Crystal & Symmetry & Case & Theory & Result \\
\hline
Ruddlesden-Popper O$_4$Sr$_2$Zr & - & - & DFT (LDA) & average volume per atom 14.8 Å3/atom \\
CoMnNi$_3$Pd$_3$ & #115 & - & DFT-PBEsol & average volume per atom 12.4 Å3/atom \\
trigonal Te & #152 & +2% biaxial strain in the (0001) plane & DFT-PBE & softest optical mode frequency at q = 0 (negative if unstable) 81.05 cm-1 \\
AgAlO2 & Pna21 & -1.2% biaxial strain in the (010) plane & MACE-MPA-0 (machine-learned potential) & strain energy per atom 1.404 meV per atom; average in-plane stress (tensile positive) -1.416 GPa \\